When tetragonal RuNiPt2 (space group P4/mmm, no. 123) is calculated with PBEsol, the lowest optical phonon at the zone centre (negative if imaginary) is 114.5 cm⁻¹.

We ran PET-OMat-S (machine-learned potential) on cubic Co2RuAl (space group Fm-3m, no. 225) and found that its lowest optical phonon at the zone centre (negative if imaginary) is 194.4 cm⁻¹.